## FeTe [Cmcm]
r2SCAN results
net spin moment: 0.0 Bohr magnetons per atom

## SrCoNiP2 [F222], I-4m2 order
SCAN+rVV10 results
net spin moment: 0.3 Bohr magnetons per atom

## WV2S2Se4 [P3m1], +4.5% shear strain between [11-20] and [1-100]
LDA results
net spin moment: 0.2 Bohr magnetons per atom

## Cr2OSBr2 [Pmmn], at 0.5 GPa
LDA results
net spin moment: 1.0 Bohr magnetons per atom

## Hf5Mn4Cu [P4/mmm], +1.2% uniaxial strain along [110]
r2SCAN results
net spin moment: 0.2 Bohr magnetons per atom

## MoTlBr6 [Fm-3m]
r²SCAN-L results
net spin moment: 0.1 Bohr magnetons per atom

## ZrTiMn2Co2 [C222_1]
r2SCAN results
remark: doubtful
net spin moment: 0.9 Bohr magnetons per atom

## Y3MnAl3SiGe [P-6], spins alternating (10-11) planes
mBEEF results
net spin moment: 0.0 Bohr magnetons per atom

## Fe3Al2 [Fdd2], -2.4% biaxial strain in the (010) plane, other dimensions held
r2SCAN results
net spin moment: 1.4 Bohr magnetons per atom

## LaMn2 [Fd-3m]
PBEsol results
remark: not the ground state
net spin moment: 1.3 Bohr magnetons per atom

## Co6AlGa [P4/mmm]
PBEsol results
net spin moment: 0.9 Bohr magnetons per atom

## FeIr3Ga2 [P4/mmm], +2% biaxial strain in the (110) plane, other dimensions held
r2SCAN results
net spin moment: 0.7 Bohr magnetons per atom